Simulation summary

| formula | symmetry | method | formation energy per atom [eV atom⁻¹] | experiment |
|---|---|---|---|---|
| monoclinic KCuF4 | C2/m | DFT (r2SCAN) | -2.1 | - |
| orthorhombic AuInTe2 | Ibam | r2SCAN+rVV10 | -0.3 | - |
| tetragonal K2MnBr6 | I4/m | r2SCAN+U+rVV10 | -1.3 | - |
| hexagonal Sc8Ru | P-62m | DFT-PBEsol | -0.1 | - |
| monoclinic La2ScTiO6 | P21/c | DFT (r2SCAN) | -3.7 | - |
| orthorhombic AgGaI4 | Cmcm | DFT (r2SCAN) | -0.5 | - |
| hexagonal TiCrP | P-62m | DFT (r2SCAN) | -0.9 | - |
| tetragonal SrAcS2F | P4/nmm | r2SCAN+rVV10 | -3.1 | - |
| tetragonal Be2SiO4 (beryllium silicate) | I-42d | hybrid DFT (HSE06) | -2.8 | Be2SiO4 (R-3): formation enthalpy -2117 kJ/mol (298 K) |
| trigonal CsFe3O6 | P312 | r2SCAN+U | -1.5 | - |
| rhombohedral YCr(BO3)2 | R-3 | DFT-PBE | -2.6 | - |
| monoclinic YCoC2 | Cc | DFT-PBE | -0.4 | - |
| hexagonal LaCeTeF4 | P63mc | r2SCAN+U | -3.9 | - |
| tetragonal Nb9Rh | P4/m | DFT-PBE | -0.1 | - |
| cadmium chromium sulfide thiospinel | - | r2SCAN+rVV10 | -1.0 | - |
| tetragonal Np3Zr3Ru4Hg2 | P4/mmm | DFT-PBE | -0.2 | - |